GeCO4 in I-4 was studied in optPBE-vdW, where its CBM effective mass equals 0.64 m_0.